Simulation summary

- Pb2GeMgTe4 (Cmmm): r2SCAN maximum distance from Pb to its first-shell neighbors 3.153 Å
- orthorhombic PbO, at 2 GPa: HSE06+D3 maximum distance from Pb to its first-shell neighbors 2.449 Å, volumetric change -8.082 %
- PbRuO3 (P21/m), at 2 GPa: HSE06+D3 maximum distance from Pb to its first-shell neighbors 2.407 Å, volumetric change -2.377 %
- Pb3Mg2Se3S2 (Imm2), -0.75% uniaxial strain along [100]: HSE06 maximum distance from Pb to its first-shell neighbors 3.209 Å, mean lateral strain ε_lat 0.210 %
- ZnPb2S2Se (Cmc2_1), -0.5% biaxial strain in the (001) plane: r2SCAN maximum distance from Pb to its first-shell neighbors 3.543 Å, strain perpendicular to the (001) plane 0.333 %
- Pb5HgS6 (C2/m), +1.6% biaxial strain in the (001) plane: HSE06 maximum distance from Pb to its first-shell neighbors 3.197 Å, strain perpendicular to the (001) plane -1.650 %
- TaGaPb4O8 (Cmmm), at 2 GPa: r2SCAN maximum distance from Pb to its first-shell neighbors 2.776 Å, volumetric change -1.383 %